r2SCAN run on Co2Ge [P4/nmm, no. 129] finished: mean net atomic charge of Co from Bader analysis = 0.07 e, mean net atomic charge of Ge from Bader analysis = -0.14 e
r2SCAN run on Zr4AgN2 [Cmcm, no. 63] finished: mean net atomic charge of Zr from Bader analysis = 1.45 e, mean net atomic charge of Ag from Bader analysis = -1.82 e, mean net atomic charge of N from Bader analysis = -1.98 e
r2SCAN+U run on K2UCl5 [Pnma, no. 62] finished: mean net atomic charge of K from Bader analysis = 0.87 e, mean net atomic charge of U from Bader analysis = 2.14 e, mean net atomic charge of Cl from Bader analysis = -0.78 e
r2SCAN run on EuPt2Si2 [P4/nmm, no. 129] finished: mean net atomic charge of Eu from Bader analysis = 1.44 e, mean net atomic charge of Pt from Bader analysis = -1.58 e, mean net atomic charge of Si from Bader analysis = 0.86 e
r2SCAN run on CaLaNi2As2 [P-3m1, no. 164] finished: mean net atomic charge of Ca from Bader analysis = 1.42 e, mean net atomic charge of La from Bader analysis = 1.56 e, mean net atomic charge of Ni from Bader analysis = -0.35 e, mean net atomic charge of As from Bader analysis = -1.14 e
r2SCAN run on RbKTeO3 [P-3, no. 147] finished: mean net atomic charge of Rb from Bader analysis = 0.86 e, mean net atomic charge of K from Bader analysis = 0.86 e, mean net atomic charge of Te from Bader analysis = 2.12 e, mean net atomic charge of O from Bader analysis = -1.28 e
r2SCAN run on Zr6Ge2Si [P-62m, no. 189] finished: mean net atomic charge of Zr from Bader analysis = 1.01 e, mean net atomic charge of Ge from Bader analysis = -1.91 e, mean net atomic charge of Si from Bader analysis = -2.26 e
r2SCAN+rVV10 run on AcIBrF [R3m] finished: mean net atomic charge of Ac from Bader analysis = 2.25 e, mean net atomic charge of I from Bader analysis = -0.67 e, mean net atomic charge of Br from Bader analysis = -0.72 e, mean net atomic charge of F from Bader analysis = -0.86 e
r2SCAN run on Nb3V3Pt2 [Pmm2, no. 25] finished: mean net atomic charge of Nb from Bader analysis = 0.74 e, mean net atomic charge of V from Bader analysis = 0.73 e, mean net atomic charge of Pt from Bader analysis = -2.20 e
r2SCAN+rVV10 run on CuSnTe2 [P2/m, no. 10] finished: mean net atomic charge of Cu from Bader analysis = 0.22 e, mean net atomic charge of Sn from Bader analysis = 0.78 e, mean net atomic charge of Te from Bader analysis = -0.50 e
r2SCAN run on V3Si2 [P4/mbm, no. 127] finished: mean net atomic charge of V from Bader analysis = 0.77 e, mean net atomic charge of Si from Bader analysis = -1.16 e
r2SCAN+rVV10 run on Ca2FeRuB2 [P-4m2, no. 115] finished: mean net atomic charge of Ca from Bader analysis = 1.18 e, mean net atomic charge of Fe from Bader analysis = 0.28 e, mean net atomic charge of Ru from Bader analysis = -0.51 e, mean net atomic charge of B from Bader analysis = -0.87 e
r2SCAN+rVV10 run on C14H17FO4 [P-1, no. 2] finished: mean net atomic charge of C from Bader analysis = 0.26 e, mean net atomic charge of H from Bader analysis = 0.11 e, mean net atomic charge of O from Bader analysis = -1.21 e, mean net atomic charge of F from Bader analysis = -0.70 e
r2SCAN run on olivine NaYGeO4 finished: mean net atomic charge of Na from Bader analysis = 0.88 e, mean net atomic charge of Y from Bader analysis = 2.29 e, mean net atomic charge of Ge from Bader analysis = 2.41 e, mean net atomic charge of O from Bader analysis = -1.39 e
r2SCAN run on Eu2O2Te [I4/mmm] finished: mean net atomic charge of Eu from Bader analysis = 1.87 e, mean net atomic charge of O from Bader analysis = -1.33 e, mean net atomic charge of Te from Bader analysis = -1.07 e
r2SCAN run on CuAu4 [C2/m, no. 12] finished: mean net atomic charge of Cu from Bader analysis = 0.40 e, mean net atomic charge of Au from Bader analysis = -0.10 e
r2SCAN run on Sr2AgZn4In3 [P-4m2, no. 115] finished: mean net atomic charge of Sr from Bader analysis = 1.39 e, mean net atomic charge of Ag from Bader analysis = -0.52 e, mean net atomic charge of Zn from Bader analysis = -0.27 e, mean net atomic charge of In from Bader analysis = -0.39 e
r2SCAN+U run on BaTmCo4O7 [P1, no. 1] finished: mean net atomic charge of Ba from Bader analysis = 1.60 e, mean net atomic charge of Tm from Bader analysis = 2.21 e, mean net atomic charge of Co from Bader analysis = 1.36 e, mean net atomic charge of O from Bader analysis = -1.32 e
r2SCAN run on Y4RuPt [C2/c, no. 15] finished: mean net atomic charge of Y from Bader analysis = 1.32 e, mean net atomic charge of Ru from Bader analysis = -2.45 e, mean net atomic charge of Pt from Bader analysis = -2.83 e
r2SCAN run on NiRh [C2, no. 5] finished: mean net atomic charge of Ni from Bader analysis = 0.17 e, mean net atomic charge of Rh from Bader analysis = -0.17 e
r2SCAN run on Sr2BiPoO6 [P2_1/c, no. 14] finished: mean net atomic charge of Sr from Bader analysis = 1.63 e, mean net atomic charge of Bi from Bader analysis = 2.08 e, mean net atomic charge of Po from Bader analysis = 2.46 e, mean net atomic charge of O from Bader analysis = -1.30 e
r2SCAN+rVV10 run on BaAgI3 [C2/m, no. 12] finished: mean net atomic charge of Ag from Bader analysis = 0.35 e, mean net atomic charge of Ba from Bader analysis = 1.52 e, mean net atomic charge of I from Bader analysis = -0.62 e
r2SCAN run on Ba10N5ClF4 [R-3m] finished: mean net atomic charge of Ba from Bader analysis = 1.37 e, mean net atomic charge of N from Bader analysis = -1.86 e, mean net atomic charge of Cl from Bader analysis = -0.85 e, mean net atomic charge of F from Bader analysis = -0.90 e
r2SCAN run on YRhCu [P-6m2, no. 187] finished: mean net atomic charge of Y from Bader analysis = 1.75 e, mean net atomic charge of Rh from Bader analysis = -1.28 e, mean net atomic charge of Cu from Bader analysis = -0.48 e
r2SCAN+U run on VOF [P2/m] finished: mean net atomic charge of V from Bader analysis = 2.00 e, mean net atomic charge of O from Bader analysis = -1.22 e, mean net atomic charge of F from Bader analysis = -0.78 e
r2SCAN+rVV10 run on TaRuS4 [Pmn21] finished: mean net atomic charge of Ru from Bader analysis = 0.69 e, mean net atomic charge of Ta from Bader analysis = 2.06 e, mean net atomic charge of S from Bader analysis = -0.69 e
r2SCAN+rVV10 run on Tl2Sn2S3 [C2/c, no. 15] finished: mean net atomic charge of Tl from Bader analysis = 0.54 e, mean net atomic charge of Sn from Bader analysis = 0.98 e, mean net atomic charge of S from Bader analysis = -1.01 e
r2SCAN run on HfCrAl [Imma, no. 74] finished: mean net atomic charge of Hf from Bader analysis = 1.01 e, mean net atomic charge of Cr from Bader analysis = -0.65 e, mean net atomic charge of Al from Bader analysis = -0.36 e
r2SCAN run on Rh2SnGe [P21/c] finished: mean net atomic charge of Rh from Bader analysis = -0.56 e, mean net atomic charge of Sn from Bader analysis = 0.69 e, mean net atomic charge of Ge from Bader analysis = 0.42 e
r2SCAN run on RbTl2ScF6 [P21/c] finished: mean net atomic charge of Rb from Bader analysis = 0.90 e, mean net atomic charge of Tl from Bader analysis = 0.87 e, mean net atomic charge of Sc from Bader analysis = 2.23 e, mean net atomic charge of F from Bader analysis = -0.81 e
r2SCAN run on FeRuPt6 [C2/m, no. 12] finished: mean net atomic charge of Fe from Bader analysis = 1.02 e, mean net atomic charge of Ru from Bader analysis = 0.54 e, mean net atomic charge of Pt from Bader analysis = -0.26 e
r2SCAN+rVV10 run on PdAu2Sb6 [P-31m, no. 162] finished: mean net atomic charge of Pd from Bader analysis = -0.45 e, mean net atomic charge of Au from Bader analysis = -0.67 e, mean net atomic charge of Sb from Bader analysis = 0.30 e